Simulation summary

- iron arsenide (Fe₅As) in Cmmm: PET-OMat-S (machine-learned potential) minimum optical phonon frequency ω_min at the Γ point (imaginary modes negative) 90.20 cm-1
- Hf3TaNb3C7 in Cm, neutral Nb vacancy (site 3 of 3), 42-atom cell: r2SCAN average outward movement of the atoms coordinating the defect site 0.095 angstrom, max. displacement of host atoms 0.104 angstrom
- barium lanthanum aluminum germanide (BaLaAl₂Ge₂) in P3̄m1, neutral Al antisite on the Ge site, relative to the pure elements, supercell of 54 atoms: r2SCAN energy of formation 0.7 eV
- SrGeOSe₂ in P2₁2₁2₁: LDA (remark: doubtful: it includes the strain energy of another functional's geometry) formation energy per atom -1.5 eV/atom